Formula & Symmetry & Case & Theory & Remark & Electronic density of states near the Fermi level (within about 0.2 eV) [states/eV per atom] \\
\hline
(1 0 0)-oriented tetragonal CaMnCoP$_2$ surface & I$\bar{4}$m2 & 7.6 Å thin film & rev-vdW-DF2 & doubtful & 0.755 \\